First-principles data

r2SCAN+rVV10 gives a 180° ferroelectric domain wall lying in the (314̄0) plane of wurtzite InN (IDB*, kink density 1 per 3.5 cells, wall displacement via kink migration, ε_xx = ε_yy = -2% with z along the polar axis) (remark: not checked against measurements; one structure has almost no gap) a wall energy of 282.1 mJ/m² and a barrier for the whole wall to move one step of 126.0 mJ/m².
HSE06 on r2SCAN+rVV10 geometries predicts that a 180° wall with an (100) wall plane in the polar o-phase (Pca2_1) of ZrO₂ (tetragonal distortion pattern preserved, polar layers aligned, strain perpendicular to the polar axis of 0% along a and +1.5% along b) (remark: not checked against measurements) has a wall energy of 138 mJ/m² and a barrier for the whole wall to move one step (with oxygen staying in its cation tetrahedron) of 79.7 mJ/m².